DFT results

According to rev-vdW-DF2, a 2D form of stage-2 LiC12 (1 layer) has a DOS within ~0.2 eV of EF of 0.169 states/eV per atom.
At the LDA level, PdZn3 [Pm-3m, No. 221] shows a DOS within ~0.2 eV of EF of 0.289 states/eV per atom and a mean Fermi speed of 11.71 10⁵ m/s.
According to r2SCAN+SOC, the (101) surface of Ca3Y [P4/nmm] (11.1 Å film) has a DOS within ~0.2 eV of EF of 1.344 states/eV per atom.
According to r2SCAN, the (10-10) facet of UHg2 [P6/mmm, No. 191] (4.4 Å film) has a DOS within ~0.2 eV of EF of 1.168 states/eV per atom, a spin polarization near the Fermi level of 11.04 % and a largest single-site spin moment (m_max) of 3.377 μ_B.
At the PBEsol level, a (001)-oriented slab of Sc5Si2Te2 (about 11 Å thick (on the ordered crystal's own axes), with Ga for the outermost Sc) shows a DOS within ~0.2 eV of EF of 0.756 states/eV per atom.
According to HISS, the (100) facet of CaIn2Ga2 [I4/mmm, No. 139] (4.6 Å film) (remark: doubtful) has a DOS within ~0.2 eV of EF of 0.384 states/eV per atom.
According to SOGGA, the (10-10) facet of SrPtIn [P-62m, No. 189] (19.7 Å film) has a DOS within ~0.2 eV of EF of 0.554 states/eV per atom.
At the r2SCAN+SOC level, the (101) facet of ordered LaGa0.8Al0.2 [P4/mmm, No. 123] (3.6 Å film) (remark: doubtful) shows a DOS within ~0.2 eV of EF of 1.315 states/eV per atom.
According to r2SCAN, the (110) facet of Zr2PdGa [P4/mmm, No. 123] (8.5 Å film) has a DOS within ~0.2 eV of EF of 0.993 states/eV per atom.
According to r2SCAN, CoNiAs [F-43m, No. 216] has a DOS within ~0.2 eV of EF of 0.741 states/eV per atom and a mean Fermi speed of 3.137 10⁵ m/s.
At the r2SCAN+rVV10 level, PtNi2CuAl4 [P4mm, No. 99] shows a DOS within ~0.2 eV of EF of 0.307 states/eV per atom.
At the PBEsol level, the (110) facet of ScPdNiGa [F-43m, No. 216] (10.9 Å film) shows a DOS within ~0.2 eV of EF of 0.627 states/eV per atom.
At the BEEF-vdW level, the (100) facet of La2NBi [P4/nmm, No. 129] (11.9 Å film) shows a DOS within ~0.2 eV of EF of 0.166 states/eV per atom.
According to HSE06, the (311) surface of L12 TiPt3 [Pm-3m] (5.9 Å film) has a DOS within ~0.2 eV of EF of 0.524 states/eV per atom.
According to LDA, Y2CuAl3 [Cm, No. 8] has a DOS within ~0.2 eV of EF of 0.689 states/eV per atom.
At the HSE06 level, CaPdCuGa2 [I-4m2] shows a DOS within ~0.2 eV of EF of 0.359 states/eV per atom.
According to LDA, the (100) surface of Sr2In3Bi2 [C2/m] (11.2 Å film) has a DOS within ~0.2 eV of EF of 0.491 states/eV per atom.
According to optB88-vdW, a (101)-oriented slab of Mg2PdSn2 (about 9 Å thick (on the ordered crystal's own axes), with In for the outermost Mg) has a DOS within ~0.2 eV of EF of 0.317 states/eV per atom.
According to r2SCAN, the (110) facet of TiNbMo2 [Fm-3m, No. 225] (6.7 Å film) has a DOS within ~0.2 eV of EF of 1.125 states/eV per atom.
According to PBEsol, the (010) facet of AgCuAl [P2_1/m, No. 11] (11.0 Å film) (remark: doubtful) has a DOS within ~0.2 eV of EF of 0.258 states/eV per atom.
According to PBEsol, the (10-10) surface of CaZnGe [P-62m] (17.9 Å film) has a DOS within ~0.2 eV of EF of 0.227 states/eV per atom.
At the r2SCAN-L level, the (11-20) facet of Ba2NiZn [R3m, No. 160] (8.7 Å film) shows a DOS within ~0.2 eV of EF of 0.762 states/eV per atom.
At the MS-PBEl level, the (001) facet of WCr [P4/nmm, No. 129] (12.0 Å film) shows a DOS within ~0.2 eV of EF of 1.001 states/eV per atom.
According to MS-PBEl, the (100) facet of Cu4Zn4Al [I4/mmm, No. 139] (7.8 Å film) (remark: doubtful) has a DOS within ~0.2 eV of EF of 0.432 states/eV per atom.